DFT results

With PBEsol on rescaled r²SCAN geometries, we obtain for C at a vacancy trap on the W sublattice of WSi2 in I4/mmm (remark: not checked against measurements) a log10 of the vacancies per host atom needed to trap half of the C (100 °C) of -22.8, a log10 of the vacancies per host atom needed to trap half of the C (400 °C) of -12.6 and a log10 of the vacancies per host atom needed to trap half of the C (800 °C) of -7.8.